Task: estimate the r2SCAN on r2SCAN+rVV10 geometries result for an N atom (bonded to 2 H and N, and to Ga of the surface; donating an H bond to N; one of 2 alike) of intact adsorbed N2H4 on clean GaN(10-10) surface (coverage 1.01 per nm²).
Answer: initial-state Bader charge of N (no core hole) -0.90 e, Bader charge on core-ionised N, counting the hole's positive charge -0.97 e and increase in the adsorbate's Bader electron population with the core hole (an overestimate of the charge transfer) 0.34